Calculated properties

According to rev-vdW-DF2, a free-standing 2D crystal of PtS<sub>8</sub>Sn<sub>3</sub> in P2/m, #10 (2-layer) has an energy of cleavage of 0.31 J/m2.

According to r2SCAN, Bi substituting for Te (3-fold site) in RuFeTe4 in P2/m (1 in 16) has a substitution energy of 0.92 eV.

At the r2SCAN level, a neutral Li interstitial in F<sub>6</sub>HgLiRb in P312, #149 (simulation box of 27 atoms) shows a DOS within ~0.4 eV of E<sub>F</sub> of 0.437 states/eV per atom.

At the HSE06 level, a Pd atom occupying a Ti lattice site in anatase titania in I4<sub>1</sub>/amd, #141 (x_Pd = 10%) shows an a of 3.781 Å, a lattice parameter c of 9.518 Å, an average bond length at the dopant site (6 nearest neighbors) of 1.968 Å and a volumetric strain based on volume per atom of 0.368 %.

According to WC, Ca<sub>2</sub>H<sub>6</sub>Ru in Fm-3m, #225 has a bulk modulus B<sub>0</sub> of 60 GPa.

According to PBEsol, AsCdPSr<sub>2</sub> in Cmc2<sub>1</sub>, #36 has an enthalpy of formation of -0.96 eV per atom.

At the PBEsol level, IrPt<sub>8</sub> in I4/mmm, #139 shows a DOS within ~0.2 eV of E<sub>F</sub> of 1.765 states/eV per atom.

At the rev-vdW-DF2 level, S<sub>2</sub>SeSn<sub>2</sub>Te in Pm, #6 shows a DOS within ~0.4 eV of E<sub>F</sub> of 0.236 states/eV per atom.

At the optB88-vdW level, a Ni atom occupying a Cu lattice site in AlCuPt<sub>2</sub> in P4/mmm, #123 (1/8 substitution) shows a DOS within ~0.4 eV of E<sub>F</sub> of 0.304 states/eV per atom.

At the HSE06 level, ZnSnPSb in Cc shows an a of 8.487 Å, a lattice parameter b of 8.490 Å, a lattice parameter c of 7.300 Å, a density ρ of 5.209 g/cc, an average nearest-neighbour interatomic distance of 2.498 Å and a β (conventional cell) of 125.3 deg.

According to PET-OMat-S (machine-learned potential), AgAu<sub>3</sub>Pd<sub>4</sub>V<sub>4</sub> in C2, #5 has a bulk modulus B<sub>0</sub> of 157 GPa.

According to LDA, AgHfZn in P4/nmm, #129 has a DOS within ~0.2 eV of E<sub>F</sub> of 0.508 states/eV per atom.

At the HSE06+D3(BJ) level, a neutral Li-on-Te antisite defect in HLi<sub>3</sub>O<sub>4</sub>Te in P2<sub>1</sub>/m, #11 (36-atom supercell, elemental reference states) (remark: doubtful: it includes the strain energy of another functional's geometry) shows a ΔE<sub>f</sub> of 5.55 eV.

According to HSE06, the (100) surface of LaGa3Al in I4mm (9.0 Å film) has a DOS within ~0.2 eV of E<sub>F</sub> of 0.252 states/eV per atom.

At the HISS level, the F<sub>6</sub>Hg<sub>2</sub>TlW(010) surface in Immm, #71 (7.8 Å thick film) shows a theoretical band gap of 0.00 eV.

According to SevenNet-0 (machine-learned potential), HfSe<sub>5</sub>TeTiZr in Cm, #8 (remark: doubtful: it includes the strain energy of another functional's geometry) has a ΔE<sub>mix</sub> vs. Cm HfZrTiTe<sub>6</sub> and Cm HfZrTiSe<sub>6</sub> of -3.295 meV atom⁻¹.

At the r2SCAN level, a vanadium atom occupying a Mo lattice site (next to 6 Mo and 2 Nb) in Mo<sub>8</sub>NbW<sub>3</sub> in Cmmm, #65 (x_V = 4.17%) (remark: doubtful) shows a DOS within ~0.4 eV of E<sub>F</sub> of 0.479 states/eV per atom.

At the r2SCAN level, a Te atom occupying a Ru lattice site in Ba<sub>3</sub>CaO<sub>9</sub>Ru<sub>2</sub> in P6<sub>3</sub>/mmc, #194 (1/4 substitution) (remark: not the ground state) shows a cell spin magnetic moment of 8 μ_B and a largest atomic spin magnetic moment of 1.581 μ_B.

According to rVV10, CoPdSb<sub>4</sub> in P2<sub>1</sub>/c, #14 has a DOS within ~0.4 eV of E<sub>F</sub> of 0.545 states/eV per atom.

At the HSE06 level, a Cr atom occupying a W lattice site in O<sub>6</sub>Rh<sub>2</sub>W in P4<sub>2</sub>/mnm, #136 (1/4 substitution) shows a DOS within ~0.4 eV of E<sub>F</sub> of 0.034 states/eV per atom, a cell spin magnetic moment of 0.000 μ_B and a largest atomic spin magnetic moment of 2.118 μ_B.

According to r2SCAN+SOC, the (110) surface of Au2Al in Fm-3m (12.7 Å film) (remark: doubtful: it includes the strain energy of another functional's geometry) has an E<sub>surf</sub> of 0.96 J/m2.

According to MACE-MPA-0+D3(BJ) (machine-learned potential), BiGe<sub>2</sub>O<sub>10</sub>Sb<sub>3</sub> in P1, #1 has a polycrystalline transverse sound velocity of 2.123 km/s and a Debye temperature from elastic wave velocities of 286.5 K.

According to r2SCAN+D3(BJ)-ATM, the BiMgO<sub>3</sub>(11-20) surface in R-3, #148 (5.6 Å thick film) has an E<sub>surf</sub> of 0.69 J/m2.

At the HSE06 level, La<sub>6</sub>Pd<sub>12</sub>PtZn<sub>4</sub> in Amm2, #38 (middle impurity pair) shows a DOS within ~0.4 eV of E<sub>F</sub> of 0.323 states/eV per atom.